[DFT (LDA)] Ta3NiS6 (space group P6322), Mn substituting for Ni, 1 in 4 (remark: doubtful: the result may owe much to the strain of another method's geometry): net μ_spin per cell = 0.858 μ_B, highest spin magnetic moment among all atomic sites = 0.262 μ_B
[r²SCAN+rVV10] Na2LiScCl6 (space group R3), Sr substituting for Na (site 2 of 2), 1 in 6: substitutional energy = -0.59 eV
[BEEF-vdW] AlN (space group #136), Ga dopant on an Al site (Ga_Al), 1 out of 32: substitutional energy = 2.04 eV
[hybrid DFT (HSE06)] TaCo4Ag (space group #216), neutral vacant Ta site (Va_Ta), supercell size: 24 atoms: DOS within ~0.4 eV of EF = 0.356 states/eV per atom, near-EF spin polarization = -18.98 %, net μ_spin per cell = 28.01 μ_B, highest spin magnetic moment among all atomic sites = 2.046 μ_B
[DFT (PBEsol)] CaCO3 (space group #2), (001) surface, 12.5 Å thick layer: electron affinity = 1.46 eV
[DFT (r2SCAN)] In5Ga2Sb7 (space group #22), Hg dopant on an In site (Hg_In) (site 3 of 3), 1 out of 15: substitutional energy = 0.26 eV
[PET-OMAD-S (machine-learned potential)] CaTiSb2 (space group #166), Nb dopant on a Ti site (Nb_Ti), 1 out of 7: substitutional energy = 1.00 eV
[r²SCAN+D3(BJ)] NbMo3S6Se2 (space group Pm), As substituting for Se (next to 1 Mo and 2 Nb), 1 in 4: a-axis lattice constant = 5.625 angstrom, b lattice parameter = 3.218 angstrom, lattice constant c = 12.44 angstrom, average bond length at the dopant site (3 nearest neighbors) = 2.608 angstrom, relative change in volume per atom = -0.359 %
[DFT (PBEsol)] Mg14YSn (space group Amm2), neutral Mg vacancy (site 4 of 7), 32-atom cell, from the pure elements: energy of formation = 0.99 eV
[hybrid DFT (HSE06)] MgTa3B8 (space group P6/mmm), neutral Ta vacancy (site 2 of 2), 48-atom cell: DOS within ~0.4 eV of EF = 0.208 states/eV per atom
[r²SCAN+rVV10] ordered BeCl1.5I0.5 (space group #8), Ga dopant on a Be site (Ga_Be), 1 out of 12: net μ_spin per cell = 1 μ_B, highest spin magnetic moment among all atomic sites = 0.321 μ_B
[DFT (r2SCAN)] B19 WIr (space group #51), (001) surface, 14.4 Å thick layer: average nearest-neighbour interatomic distance = 2.712 angstrom, geometric slab thickness excluding atomic radii = 12.62 angstrom, minimum nearest-neighbour distance = 2.688 angstrom
[vdW-DF-C09] In3Au3PdSn2 (space group P3m1), neutral In vacancy (4-fold site), 36-atom cell: DOS within ~0.4 eV of EF = 0.378 states/eV per atom
[hybrid DFT (HSE06)] La3FeGa3Ge2 (space group P-62m), (10-10) surface, 6.2 Å film: DOS within ~0.2 eV of EF = 0.576 states/eV per atom
[PET-OMat-S (machine-learned potential)] ScCo6Ge4Si2 (space group #191), (10-11) surface, 3.7 Å thick layer: surface energy per unit area = 1.42 J/m^2
[DFT (r2SCAN)] L10 VRh, (110) surface, 3.8 Å thick layer: average nearest-neighbour interatomic distance = 2.493 angstrom, geometric slab thickness excluding atomic radii = 1.876 angstrom, minimum nearest-neighbour distance = 2.479 angstrom
[DFT (PBEsol)] Hf2WTiO8 (space group #71), (010) surface, 10.0 Å thick layer: calculated bandgap = 0.00 eV
[PET-MAD-S 1.6+D3(BJ) (machine-learned potential)] 3R-WS2 (space group #160), 2D sheet, 2L: cleaving energy = 0.54 J/m^2
[r²SCAN+SOC] Nb2CN (space group #187), Cl dopant on a C site (Cl_C), 1 out of 8: DOS within ~0.4 eV of EF = 0.348 states/eV per atom
[r²SCAN+rVV10] NbSnPt2S8 (space group C2/m), neutral Pt-on-S antisite (site 2 of 4), 24-atom cell, from the pure elements: energy of formation = 1.49 eV
[PET-MAD-S 1.6 (machine-learned potential)] La2RhAs2 (space group #194), (11-20) surface, 8.5 Å thick layer: surface energy per unit area = 1.11 J/m^2
[DFT (r2SCAN)] Ta2O3 (space group #148): calculated bandgap = 0.60 eV
[DFT (r2SCAN)] Zr4CoNi (space group I422), neutral Ni vacancy, 24-atom cell: DOS within ~0.4 eV of EF = 1.194 states/eV per atom
[hybrid DFT (HSE06)] Ir2Rh3 (space group P21/m), (010) surface, 7.6 Å film: DOS within ~0.2 eV of EF = 1.233 states/eV per atom
[hybrid DFT (HSE06)] NbVW2 (space group F-43m): DOS within ~0.4 eV of EF = 0.713 states/eV per atom
[DFT (r2SCAN)] VTiSi4 (space group F222), (110) surface, 4.0 Å film: electron work function = 3.92 eV
[HISS] Ta2WMoO11 (space group #160), 2D sheet, 1-layer: me* = 0.62 m_0
[DFT (LDA)] PtS2 (space group P63mc), sheet, 4 layers (remark: doubtful): ionisation energy = 5.93 eV
[HSE06+D3(BJ)] ZrTa2MoS8 (space group #25): volume per atom = 18.6 Å^3/atom
[r²SCAN+D3(BJ)] ZrTi4NbN6 (space group #156), neutral vacant N site (Va_N) (site 4 of 6), supercell size: 48 atoms, reference: pure elements (remark: doubtful: the cells may differ in a second way, such as a distortion that only some of them made, so their differences needn't come from the stated change): energy of formation = 3.13 eV
[DFT (PBEsol)] ordered LaSe1.5S0.5 (space group #44) (remark: doubtful): directionally averaged hole effective mass (harmonic mean) = 0.517 m_0
[r²SCAN+SOC] Sr5Pt2Sn (space group #140) (remark: doubtful: it includes the strain energy of another functional's geometry): formation energy from the elements = -0.76 eV atom⁻¹